r2SCAN run on O-vacancy defect near the interface of an amorphous Al2O3 film on amorphous InGaZnO4, 0.4 Å from interface 2 on the amorphous Al2O3 side (remark: one site in one model; shallow levels aren't counted; includes a wider rearrangement of the stack; a lower structure may be missing) finished: q for E_VBM ≤ EF ≤ E_CBM in a-InGaZnO4 = 2 e
HSE06 run on an O vacancy with added Cl near the interface of amorphous SiO2 on amorphous InGaZnO4, 2.2 Å into the amorphous InGaZnO4 from interface 1 (remark: one site in one model; shallow levels aren't counted) finished: q for E_VBM ≤ EF ≤ E_CBM in a-InGaZnO4 = 1 e
HSE06 run on Y-decorated O vacancy (2 adjacent Hf replaced with 2 Y) in the vicinity of the a-HfO2-on-a-InGaZnO4 interface, 0.0 Å from interface 1 on the amorphous HfO2 side (remark: one site in one model; shallow levels aren't counted; a nearby site is lower; a lower state of another sort isn't counted; includes a wider rearrangement of the stack) finished: q for E_VBM ≤ EF ≤ E_CBM in a-InGaZnO4 = 0.00 e